Simulation summary

According to r2SCAN+rVV10, CH4 on clean Co(0001) (coverage 1.19 per nm², intact) has a shortest nonbonded distance from adsorbate H to surface Co of 2.88 Å and a largest change in C-H bond length on adsorption of 0.004 Å.